r²SCAN+rVV10 predicts that tetragonal FeHfSi (P4/nmm) has a D(E) averaged from about 0.2 eV below to about 0.2 eV above E_F of 0.510 states/eV per atom.
optB88-vdW predicts that monoclinic Nb2Y2CSi2 (C2/m) has a D(E) averaged from about 0.2 eV below to about 0.2 eV above E_F of 0.676 states/eV per atom.
DFT-PBEsol gives rhombohedral W5Nb2 (R-3m) ((11-20) biaxial strain, ε = +1%) a D(E) averaged from about 0.2 eV below to about 0.2 eV above E_F of 0.412 states/eV per atom, a strain energy of 4.278 meV/atom and a mean in-plane stress (negative in compression) of 4.415 GPa.
SG4 gives TiSi (P4/mmm) a D(E) averaged from about 0.2 eV below to about 0.2 eV above E_F of 0.544 states/eV per atom.
DFT-r2SCAN gives LaAgO3 (Pm-3m) a D(E) averaged from about 0.2 eV below to about 0.2 eV above E_F of 0.169 states/eV per atom.
HSE03 gives ZrTiV3Co (R3m) a D(E) averaged from about 0.2 eV below to about 0.2 eV above E_F of 0.407 states/eV per atom.
DFT (LDA) predicts that cubic TaZrSr2O6 (Fm-3m) (-0.5% [110] uniaxial strain) has a D(E) averaged from about 0.2 eV below to about 0.2 eV above E_F of 0.189 states/eV per atom.
DFT-HSE06 gives tetragonal Hg4PbS5 (I4/mmm) (under 1 GPa) a D(E) averaged from about 0.2 eV below to about 0.2 eV above E_F of 0.145 states/eV per atom.